Calculated properties

formula & symmetry & system & method & result \\
\hline
CoGeNiSi & P2_1 & - & DFT-PBE & ΔH_f -0.33 eV/atom \\
Hf2Se6Zr & P-3m1 & neutral Zr-site vacancy (VZr), 36-atom supercell & PBE+D3(BJ) & average nearest-neighbor outward relaxation at the defect site -0.099 Å; largest displacement magnitude among host-lattice atoms 0.115 Å \\